Calculated properties

cubic ordered Mg0.125Zn0.875Se [F-43m, #216], phosphorus-for-magnesium substitution, ordered alloy / HSE06 / distance from the P atom to its nearest neighbour, Se (charge +3) 2.25 Å / displacement of the P atom from the lattice site (charge +3) 0.00 Å / distance from the P atom to its nearest neighbour, Se (charge +2) 2.33 Å / displacement of the P atom from the lattice site (charge +2) 0.03 Å / distance from the P atom to its nearest neighbour, Se (charge +1) 2.39 Å / displacement of the P atom from the lattice site (charge +1) 0.12 Å